DFT results

Crystal & Space group & Case & Functional & Theoretical electronic band gap [eV] \\
\hline
ZrTi$_3$NbN$_5$ & I4mm, No. 107 & (001) in-plane biaxial strain of +3%, no out-of-plane cell relaxation & r2SCAN & 0.00 \\
SiMoN$_2$Cl$_4$ & Amm2, No. 38 & - & PBE & 1.75 \\
SnGe3 & P63mc & +3% uniaxial strain along [0001] & LDA & 0.00 \\
MoWCO & P3m1, No. 156 & same cell size and shape as TaWCO & PBE & 0.00 \\
Pb3SeTe2 & P-3m1 & - & PBEsol & 0.49 \\
W$_3$MoO$_{12}$ & Pmm2, No. 25 & -0.8% (001) biaxial strain & PBE & 0.28 \\
In8AsPSb6 & Imm2 & -0.75% uniaxial strain along [100] & PBE & 0.00 \\
Ba$_2$HfZrO$_6$ & P4/mmm, No. 123 & ε_[110] = -0.5%, uniaxial & HSE06@PBE & 5.16 \\